DFT results

formula & system & method & remark & ¹¹⁵In quadrupolar coupling constant C_Q [MHz] & ηQ \\
\hline
a-In-Zn-O (cation ratio In:Zn = 5:1) & In atom (with a share of the trapped electrons; neighbours O at 2.14, 2.18, 2.23, 2.32 and 2.45 Å; nearest metal In at 3.03 Å; 2.69 Å from the defect) at interstitial H (charge -1; as a hydroxyl; nearest metals In at 2.6 Å, In at 2.7 Å, In at 2.7 Å, In at 3.0 Å and In at 3.1 Å) & LAK on r2SCAN geometries & such values missed their lab check, which had only other elements; a learned potential made the glass; it may ionize in a larger cell; metals trap two of the electrons, and in HSE06 such forms are almost never as stable as charge +1; includes a lasting rearrangement of the glass & -197 & 0.62 \\
amorphous In2O3 & In atom (bonded to 6 O; 3.85 Å from the defect) at an O vacancy holding one H (charge +1; as H on metal; the missing O was bonded to 4 In; nearest metals In at 1.9 Å, In at 2.2 Å, In at 2.2 Å, In at 2.7 Å and In at 3.4 Å) & DFT-r2SCAN & such values missed their lab check, which had only other elements; a learned potential made the glass & 180 & 0.72 \\